Computed values

Q: What does transition-state theory on optB88-vdW//r²SCAN+rVV10 give for butanethiol adsorbed on W(110)-(2×1)-O (0.5 ML, threefold hollow sites) (A = 1.13 nm² per cell) (remark: not checked against measurements)?
A: The Arrhenius activation energy of molecular desorption (250 °C) is 1.23 eV, the log10 of the rate constant of molecular desorption in s⁻¹ (150 °C) is 3.1, the log10 of the rate constant of molecular desorption in s⁻¹ (250 °C) is 5.9, the log10 of the rate constant of molecular desorption in s⁻¹ (350 °C) is 7.8 and the log10 of the rate constant of molecular desorption in s⁻¹ (450 °C) is 9.2.

Q: What does r2SCAN meta-GGA give for an O atom (bonded to 1 In, 1 Ga and 1 Zn; 2.32 Å from the defect) at an O vacancy holding one H (charge -1; as H on metal; the missing O was bonded to 2 Ga and 1 Zn; nearest metals Ga at 1.4 Å, Ga at 1.4 Å, Zn at 1.9 Å, Ga at 3.8 Å and In at 3.8 Å) in InGaZnO4 in a low-density amorphous state at 5.24 g/cm³ (remark: such values missed their lab check; a learned potential made the glass; metals trap two of the electrons, and in HSE06 such forms are almost never as stable as charge +1)?
A: The quadrupole coupling C_Q of ¹⁷O is -7.09 MHz and the field-gradient asymmetry η is 0.68.

Q: What does r2SCAN meta-GGA give for interstitial Ru in 4H-SiC (P63mc) (in its lowest form at each charge) (remark: not checked against measurements)?
A: The lowest principal value of the elastic dipole (positive if it expands the crystal) (charge -1, Fermi level at the valence band top) is 22.5 eV, the middle principal value of the elastic dipole (positive if it expands the crystal) (charge -1, Fermi level at the valence band top) is 24.7 eV and the highest principal value of the elastic dipole (positive if it expands the crystal) (charge -1, Fermi level at the valence band top) is 32.5 eV.

Task: estimate the r²SCAN + T-matrix result for F on Si's site in diamond cubic Si (Fd-3m) (neutral, 1 unpaired electron, F relaxed off the site, like an interstitial beside a vacancy) (remark: not checked against measurements; leaves out scattering by the defect's spin or reorientation; rough, as its spin state depends on the k-points; rough, as an atom is too loosely held to be harmonic).
Answer: resonant phonon-scattering frequency 2.1 THz

Q: What does PBEsol ΔSCF on r²SCAN+rVV10 geometries give for an F atom (bonded to 5 Mg of the surface) of reacted CF2 (split into CO (with O from the slab, on Mg) and 2 × F (on Mg)) on pristine MgO (100) facet (surface coverage 0.71 nm⁻²) (remark: not checked against measurements; other products may be lower)?
A: The core-level F 1s binding-energy shift (relative to F bonded to C in gaseous CF2) is -5.35 eV.

Task: estimate the rev-vdW-DF2 on r²SCAN+rVV10 geometries result for one Mo atom on free-standing monolayer 1T-TiS2 with two S vacancies, one in each face and as close as they can be (remark: not checked against measurements; the empty opening is metastable; assumes that the spin changes freely; a lower state that displaces an atom of the sheet isn't counted).
Answer: barrier to pass through the sheet from its deepest site 1.58 eV

Task: estimate the ωB97X-D3(BJ) result for gaseous CrOCl4 (name: tetrachlorooxochromium).
Answer: Hirshfeld charge on the Cr atom 0.56 e, Hirshfeld charge on the O atom -0.17 e, least positive Hirshfeld charge on one Cl atom -0.18 e and most positive Hirshfeld charge on one Cl atom -0.01 e

Task: estimate the B2GP-PLYP-D3(BJ)//ωB97X-D3(BJ) result for the Fe(CO)4 + H⁺ + 2e⁻ channel in the electron ionization of gas-phase FeH(CO)4 (remark: not checked against measurements; a ground state's spin is unsure; spin-contaminated).
Answer: thermochemical threshold energy at 0 K 16.66 eV